With RPBE ΔSCF on r2SCAN+rVV10 geometries, we obtain for an In atom (in C2H6In; bonded to 2 C, and to 4 Mo of the surface) of the adsorbed product of the step InMe3 → InMe2* + Me* on pristine Mo(110) (surface coverage 0.89 nm⁻²) (remark: its lab check passed, but had no case like this; its calibration, in a metal, may not carry over; the product may have lower forms) an In 3d5/2 BE (vs. E_F, one-point calibration to experiment) of 443.77 eV.